Computed values

DFT (PBE) gives L11 PtCu [R-3m] a ΔEf of -0.16 eV/atom.
WC predicts that the (100) surface of ZrTiSi2 [Pmn21] (3.7 Å film) (remark: doubtful: it includes the strain energy of another functional's geometry) has a surface formation energy of 2.16 J m-2.
DFT (PBEsol) predicts that a neutral Sc vacancy defect (Vac_Sc) in Sc2InN3 (scandium indium nitride) [I4/mmm] (calculated in a cell of 30 atoms) (remark: doubtful: the moment doesn't fit the electron count, so bands are partly filled on this k-mesh) has a net spin magnetisation per cell of 1.91 μ_B and a largest local magnetic moment (spin contribution) of 0.169 μ_B.
DFT (PBE) gives the (100) surface of PtNiSi2 [Pmn21] (3.5 Å film) an electron work function of 4.58 eV.
DFT (PBEsol) gives the Ni-Ag-Cu-In compound Ni4AgCuIn2 [Pm] a N(E) within ~0.4 eV of EF of 0.618 states/eV per atom.
DFT (PBE) gives the (11-20) face of ordered In0.5Al0.5P [P3m1] (6.0-Å-thick slab) a VBM depth below vacuum of 5.57 eV.
TPSS predicts that a neutral Al vacancy in ScAlN2 [P4/mmm] (32-atom cell) has a largest local magnetic moment (spin contribution) of 0.068 μ_B.
DFT-LDA gives a two-dimensional structure of monoclinic InSe (layer count 2) a cleavage energy Ecl of 0.36 J m-2.
Experimentally, bulk AlAs (cubic, F-43m) has a band gap of 2.16 eV (indirect). r2SCAN meta-GGA gives the (001) surface of rock-salt AlAs [Fm-3m] (10.5 Å film) a computed band-gap energy of 0.00 eV.
DFT (PBE) gives Cs2AgBiI5Br [I4mm] (remark: doubtful: it includes the strain energy of another functional's geometry) an energy relative to the composition-weighted average of Cs2AgBiBr6 and Cs2AgBiI6 in their Fm-3m forms of 3.938 meV per atom.
DFT (PBEsol) predicts that the (100) face of FeSbAs [Pmn21] (4.5-Å-thick slab) (remark: doubtful) has a surface formation energy of 1.30 J m-2.
PET-MAD-S 1.6 (machine-learned potential) predicts that the (0001) face of Ti-W compound TiW2 [P-3m1] (13.7-Å-thick slab) has a surface formation energy of 4.04 J m-2.
HSE06@PBE gives a sheet of ZrPtS2Se2 [Pm] (2 layers) a computed direct band gap of 1.510 eV.
DFT (PBEsol) predicts that the (100) face of InGaAl3As5 (indium gallium aluminum arsenide) [Imm2] (8.1-Å-thick slab) has a CBM depth below vacuum of 4.20 eV.
DFT-LDA gives a two-dimensional structure of CdCl2-type CoCl2 [R-3m] (layer count 3) a largest local magnetic moment (spin contribution) of 2.465 μ_B.
DFT (PBEsol) predicts that neutral antisite W on the Zr sublattice (W_Zr) in Zr3W2Si3 (zirconium tungsten silicide) [P63/mcm] (32-atom cell, μi = μi(pure element)) has a formation enthalpy of 1.85 eV.